## Bi1 Cd1 Cl1 O2 (I4mm)
r2SCAN+rVV10 results
D_calc: 7.31 g/cm3
cohesion energy: 3.51 eV/atom

## Be1 O4 Si1 Sr1 (P63)
PBE results
D_calc: 3.62 g/cm3
formation energy with respect to competing phases: 12 meV atom⁻¹
cohesion energy: 6.12 eV/atom

## Na1 Sb3 Zn4 (R-3m)
r2SCAN results
D_calc: 5.48 g/cm3
cohesion energy: 2.00 eV/atom
total density of states (TDOS) at E_F: 0.12 per eV per atom

## YCCl (C2/m)
r2SCAN+rVV10 results
D_calc: 3.82 g/cm3
cohesion energy: 6.00 eV/atom
total density of states (TDOS) at E_F: 0.238 per eV per atom

## rubidium manganese tribromide (P63/mmc)
r2SCAN+U results
D_calc: 3.93 g/cm3
formation energy with respect to competing phases: -14 meV atom⁻¹
experimental value: density = 3.98 g/cm³ (CsNiCl3 type, 298 K, pycnometry)

## LiFe2F6 (C2)
r2SCAN+U results
D_calc: 3.78 g/cm3
formation energy with respect to competing phases: 37 meV atom⁻¹

## gadolinium oxide chloride (P4/nmm)
PBE results
D_calc: 6.49 g/cm3
formation energy with respect to competing phases: 15 meV atom⁻¹
cohesion energy: 5.81 eV/atom

## scheelite-type lutetium vanadate
PBE results
D_calc: 6.88 g/cm3
formation energy with respect to competing phases: 45 meV atom⁻¹
cohesion energy: 6.62 eV/atom
experimental value: LuVO4 (zircon-type, I41/amd): density = 6.266 g/cm³ (single crystal, 296 K, X-ray density, single-crystal X-ray diffraction)